Computed values

Formula & Symmetry & Case & Method & Result \\
\hline
Al2AsBi & I-42d & (110) surface, 8.5 Å film & DFT-HSE06 & computed E_gap 1.28 eV \\
Mo2IrRh5 & Amm2, orthorhombic & neutral Rh on the Ir site, supercell of 32 atoms & DFT-r2SCAN & average outward displacement of the defect's nearest neighbors 0.001 Å; largest displacement of a host atom 0.010 Å \\
CrRu3 & P63/mmc & - & DFT-HSE06 & atomic volume 12.8 Å3/atom \\
NbCr2Se6 & C2/m, monoclinic & - & r²SCAN+rVV10 & net spin moment 0.59 μB per atom \\